Calculations on a Zn atom (bonded to 5 O at 1.97 to 2.23 Å) in amorphous ternary oxide containing indium and zinc in a mole ratio of 1 to 5 (defect-free, melt-quenched sample 4) with r2SCAN (remark: such values missed their lab check; a learned potential made the glass) yield a C_Q (e²qQ/h) of ⁶⁷Zn of -15.8 MHz and an EFG asymmetry parameter η of 0.68.
Calculations on the recoil ejection of HfF5 from the surface of reconstructed m-HfO₂(001) (initially bare) with 8.5 per nm² of O→2 F substitutions (outward-normal kick to the whole HfF₅ group incl. shared ligands, 1 Hf-O, 1 Hf-F and 5 F-Hf bonds to the surface, Hf 1.57 Å below the highest atom, 1.06 nm² cell, 0 K) with PBEsol on r2SCAN geometries (remark: not checked against measurements) yield an energy required to fully detach neutral HfF₅ without re-optimisation of either fragment of 13.06 eV.
Calculations on Cl on O's site in amorphous In-Ga-Zn oxide (In:Ga:Zn = 5:1:3) (at an O site originally bonded to Zn at 1.99 Å, In at 2.08 Å, Zn at 2.12 Å, In at 2.19 Å) with HISS (remark: a learned potential made the glass; not checked against measurements; one site in one model; one of its charges may have a lower form; may include the glass's own relaxation; includes a lasting rearrangement of the glass) yield an E_c − ε(+/−) of -1.07 eV.
Calculations on the reaction P-O + HBr → P-Br + H-O of one molecule with one P-O bond in borophosphosilicate glass with three B and two P to 14 Si (modelled as Si28B6P4O75) (at one 1.58 Å bond picked for a low transition state and for a low product, with the attacked P bonded to 4 O, and the leaving O to 1 P and 1 Si at an angle of 137° to the bond) with rev-vdW-DF2 on r2SCAN+rVV10 geometries (remark: the same calculation in r2SCAN+rVV10 missed its lab check on reaction energies; the glass is a bond-switching model) yield an overall reaction energy from the free gas molecule and guest-free glass to the product (negative if downhill) of 0.00 eV.
Calculations on vacancy-mediated Ga diffusion in Al₃Nb (I4/mmm, no. 139) (Al-site substitutional–vacancy pair, vacancy also on the Al site) with r2SCAN (remark: not checked against measurements; activation energies built on it missed their lab check) yield an E_m in the (001) plane of 1.13 eV, an upper bound on the migration barrier for three-dimensional diffusion of 1.31 eV and a highest saddle-point energy for solute jumps, relative to the most stable solute–vacancy pair of 0.96 eV.
Calculations on N on O's site with added H near the interface of amorphous Al2O3 on amorphous InGaZnO4 (0.6 Å into the amorphous InGaZnO4 from interface 2) with HSE06 (remark: one site in one model; the passivant doesn't stay bonded at the defect) yield a total spin moment in charge state +3 of 1 Bohr magnetons and a peak single-atom spin from Hirshfeld population analysis, on N, in the +3 charge state of 0.63 Bohr magnetons.
Calculations on 3.12 cat.% La + 3.12 cat.% Sc co-doped tetragonal ZrO₂ (P42/nmc) with compensating O vacancies on 1.56% of O sites (fully relaxed Zr₃₀LaScO₆₃ supercell, one special quasi-random structure) with PBEsol (remark: not checked against measurements) yield a shortest cell edge in the pseudocubic setting of 5.089 angstrom, an intermediate pseudocubic lattice constant of 5.092 angstrom and a max(a_pc, b_pc, c_pc) of 5.175 angstrom.
With r2SCAN on r2SCAN+rVV10 geometries, we obtain for an O atom (bonded to H and C) of intact adsorbed HCOOH on adsorbate-free Pd (111) facet (θ = 0.95 nm⁻²) an O Bader charge (ground state) of -1.22 e, a Q_Bader of O (final state, incl. core-hole charge) of -0.79 e and a change in adsorbate Bader electron population from the ground state to the core-hole state (overestimates electron transfer) of 0.54.
Calculations on the band of the antisymmetric deformation of CH3 bonded to three Ru (the lower in wavenumber of 2 such; one mode per cell) at the reacting site after the step AlMe3 → AlMe2* + Me* on Ru(0001), with a quarter layer of O in hcp hollows (2×2) (1.0 nm² cell) with rev-vdW-DF2 (remark: not checked against measurements; the product may have lower forms) yield an I_IR per cell (E ⊥ surface) of 0.1 km/mol.
With LC-ωPBE-D3(BJ)/SMD//B3LYP-D4, we obtain for Ti–N bond cleavage in Ti(OH)₃-NHTi(OH)₃ (a cluster model of the oxidized titanium nitride surface) by Cl⁻ in aqueous solution (plus 3 explicit H2O, etchant conc. 1 M, route beginning with attachment of the incoming group to the metal) (remark: this method missed its lab check; the change with temperature is unreliable; the metal has fewer neighbors than in many solids, so may react far more easily than its film; the metal may hold too few waters; ωB97M-V's barriers on metals are below measured ones; forms with a further bridge, which can be much lower, were left out) a log10 of the reaction rate per bond in 1/s from the Eyring equation at 80 °C with 1 M etchant of 7.4.
Calculations on the (N_{O} + N_{O}) complex in θ-Al₂O₃ (C2/m, no. 12) (charge +1, spin 1/2, on the O site with 3 Al at a mean 1.79 Å and the O site with 3 Al at a mean 1.79 Å, about C2h symmetry, nucleus: Al with 4 O at 1.75 to 1.80 Å, 4.56 Å from the atom with the most spin, mean of 4 alike) with PBEsol on HSE06 geometries (remark: this charge is never the stable one) yield a ²⁷Al quadrupolar coupling constant of 5.93 MHz and a net spin within the atom's Voronoi cell of 0.001 electrons.
Calculations on a lone Ta adatom on stepped Ir(111) at the B step (triangular microfacet) with r2SCAN+rVV10 (remark: this method missed its lab check on barriers; the program warned about an electronic state) yield an upper-terrace diffusion barrier (hopping) of 0.567 eV, an activation energy for adatom hopping along the foot of the step of 0.917 eV, a step-descent barrier by hopping, from the upper step edge of 1.041 eV and a step-down diffusion barrier via atomic exchange, relative to the upper-edge site of 0.408 eV.
Calculations on the reaction SiH2Br2(g) → SiH2Br* + Br* (dissociative adsorption) at two neighbouring rebonded atoms at a step's foot (bare Si and bare Si) on Si(001)-(2×1) with SB steps having rebonded edges and H passivation away from the reaction site (4.73 nm² supercell) with transition-state theory on rev-vdW-DF2//r2SCAN+rVV10 (remark: r2SCAN+rVV10 missed its lab check on barriers; a lower path may exist) yield a lg(r/s⁻¹) per free surface site, gas → TS, 1 Torr, 600 °C of 3.9, a lg(r/s⁻¹) per free surface site, gas → TS, 1 Torr, 800 °C of 3.4 and a lg(r/s⁻¹) per free surface site, gas → TS, 1 Torr, 1000 °C of 3.1.
With r2SCAN, we obtain for an O atom (bonded to 1 In and 2 Ga; 3.76 Å from the defect) at an O vacancy (charge +2; the missing O was bonded to 3 Ga; nearest metals Ga at 2.1 Å, Ga at 2.3 Å, Ga at 2.7 Å, Ga at 2.7 Å and Ga at 3.8 Å) in amorphous ternary oxide containing indium and gallium in a mole ratio of 1 to 5 (remark: such values missed their lab check; a learned potential made the glass; the sign means little, as η is near 1) a ¹⁷O NMR quadrupolar coupling parameter C_Q of 3.47 MHz and an EFG asymmetry parameter η of 0.95.
With r2SCAN+rVV10//rev-vdW-DF2, we obtain for solid Sn(C12H20P)2 (C12H20P has SMILES CC(C)(C)c1ccc(C(C)(C)C)[p-]1) (molecular crystal, P21/c, Z = 8 (primitive cell), ordered model of the disordered structure) (remark: the same calculation in rev-vdW-DF2 missed its lab check on differences between like compounds) an E_sub (no ZPE or thermal corrections) of 140.9 kJ mol⁻¹ and a heat of sublimation at 298 K (approximated as static energy − 2RT) of 135.9 kJ mol⁻¹.
Calculations on a Ga atom (bonded to 5 O; 3.56 Å from the defect) at an O vacancy holding two H (charge 0; as two H on metals; the missing O was bonded to 2 In and 1 Zn; nearest metals Zn at 2.0 Å, In at 2.1 Å, Zn at 2.9 Å, In at 3.1 Å and Zn at 3.4 Å) in amorphous In-Ga-Zn oxide (In:Ga:Zn = 2:1:2) with LAK on r2SCAN geometries (remark: such values missed their lab check; a learned potential made the glass; includes a lasting rearrangement of the glass) yield a ⁷¹Ga C_Q of -23.3 MHz.